PBEsol gives a neutral vacancy on the Tl sublattice (V_Tl) in CsLiTlBi (space group #160) (relative to the pure elements, supercell of 32 atoms) a formation energy of 0.73 eV.
LDA predicts that Cu3AlTe4 (space group I-42m) has a density of states within about 0.4 eV of the Fermi level of 0.562 states/eV per atom.